DFT results

Within HISS+SOC, the CaPtAuAl₂ (1 0 0) surface (P4/nmm, #129) (4.3 Å thick film) is found to have a calculated band gap of 0.0 eV.

Within HISS, the CaZnAs (1 1 0) surface (C2/m, #12) (11.6 Å thick film) is found to have a calculated band gap of 0.6 eV.